Computed values

At the r²SCAN+rVV10 level, bilayer YCl3 shows a work of adhesion of 0.14 J/m2, a shear stiffness per unit area of 8.6 GPa/nm and an interlayer distance between facing atomic planes of 2.961 angstrom.
According to r²SCAN+rVV10, a hexagonal CdS(10-10)/rhombohedral RbLaSe2(10-11) junction has an interfacial work of separation of 0.45 J/m2, a minimum distance across the interface d_min of 2.66 angstrom and an interface dipole Δ of 1.60 eV.
According to r²SCAN+rVV10, a trigonal AgScSe2(10-10)/antifluorite Li2O(111) junction has an interfacial work of separation of 0.27 J/m2, a minimum distance across the interface d_min of 2.72 angstrom and an interface dipole Δ of 0.72 eV.
According to r²SCAN+rVV10, a hexagonal Cr2AlC(0001)/cubic SrTl(111) junction has an interfacial work of separation of 2.59 J/m2, a minimum distance across the interface d_min of 2.80 angstrom and an interfacial contact potential of 1.15 eV.
At the r²SCAN+rVV10 level, a rock-salt CdO(100)/cubic RbBr(100) junction shows an interfacial work of separation of 0.39 J/m2, a minimum distance across the interface d_min of 3.01 angstrom and an interface dipole Δ of 1.11 eV.
At the r²SCAN+rVV10 level, P42/mnm MgF2(100) on C2/m HgCdO2(11-1) shows an interfacial work of separation of 0.54 J/m2, a minimum distance across the interface d_min of 2.05 angstrom and an interface dipole Δ of 1.16 eV.
According to r²SCAN+rVV10, a hexagonal MoS2(0001)/trigonal SrSb2O6(11-20) junction has an interfacial work of separation of 0.34 J/m2, a minimum distance across the interface d_min of 2.97 angstrom and an interface dipole Δ of -0.24 eV.
At the r²SCAN+rVV10 level, Cmcm BaPdS2(110) on P63/mmc GaS(0001) shows an interfacial work of separation of 0.30 J/m2, a minimum distance across the interface d_min of 3.50 angstrom and an interface dipole Δ of -0.83 eV.